{"formula": "InGaZnO₄ in the amorphous state", "case": "In atom (bonded to 5 O; 2.77 Å from the defect) at interstitial H (charge +1; as a hydroxyl; nearest metals Ga at 2.4 Å, Ga at 2.6 Å, In at 2.7 Å, In at 2.8 Å and In at 2.8 Å)", "xc": "LAK on r2SCAN geometries", "remark": "such values missed their lab check, which had only other elements; a learned potential made the glass", "quadrupole coupling C_Q of ¹¹⁵In [MHz]": 137}